Calculated properties

When S on O's site next to interstitial F in monoclinic HfO2 in P21/c (in its lowest form at each charge) is calculated with DD-r2SCAN (remark: not checked against measurements), the relaxation volume (charge -1, Fermi level at the valence band top) is 9.1 Å³, the relaxation volume (charge -1, Fermi level at the conduction band bottom) is 7.8 Å³, the slope of the formation energy with tensile biaxial strain in the (001) plane (charge -1, Fermi level at the valence band top) is -224 meV/% and the slope of the formation energy with tensile strain under uniaxial stress along [100] (charge -1, Fermi level at the valence band top) is -61 meV/%.